Computed values

Task: estimate the DFT-PBEsol result for Ti8Ir in I4/mmm.
Answer: density of electronic states g(E) within roughly 0.2 eV on either side of the Fermi level 1.703 states/eV per atom

Task: estimate the DFT-PBEsol result for WTi₂O₆ in C2, monoclinic.
Answer: average volume per atom 20.8 Å³ per atom

Task: estimate the DFT-PBEsol result for K₆Fe₂O₅ in Cm, monoclinic (-0.8% uniaxial strain parallel to [001]).
Answer: magnetization M 0.00 μB per atom

Q: What does rev-vdW-DF2 give for MgGeO₃ in P4mm, tetragonal (lattice parameters set to MgTiO₃ values)?
A: The effective mass of electrons is 0.16 m_0.

Q: What does DFT-HSE06 give for Ru₂IrO₆ in P3̄m1, trigonal (remark: doubtful: it includes the strain energy of another functional's geometry)?
A: The formation energy per atom is -0.69 eV/atom.

Task: estimate the DFT-PBEsol result for MgZn5SiO8 in Immm.
Answer: hole effective mass m_h* harmonically averaged over directions 0.873 m_0 and median optical transition energy 8.968 eV

Q: What does DFT (LDA) give for Ti₂MnF₉ in P3̄m1, trigonal?
A: The density of electronic states g(E) within roughly 0.4 eV on either side of the Fermi level is 0.419 states/eV per atom, the spin polarization ratio near the Fermi energy is 63.54 % and the largest atomic spin magnetic moment is 4.749 μ_B.

Q: What does WC give for MoCo₇ in P6̄m2, hexagonal?
A: The magnetization M is 0.84 μB per atom.

Task: estimate the optB88-vdW result for RuTeCl in P1, triclinic.
Answer: density of electronic states g(E) within roughly 0.4 eV on either side of the Fermi level 0.495 states/eV per atom

Task: estimate the DFT-PBEsol result for CuHSe in Ama2, orthorhombic.
Answer: formation energy per atom -0.01 eV/atom

Task: estimate the DFT-HSE06 result for Cs2HfF4Br2 in C2/m (+2% biaxial strain in the (001) plane).
Answer: calculated E_g (direct) 6.292 eV

Task: estimate the DFT-HSE06 result for Sr₂Au₂InGa₅ in C2, monoclinic.
Answer: density of electronic states g(E) within roughly 0.2 eV on either side of the Fermi level 0.315 states/eV per atom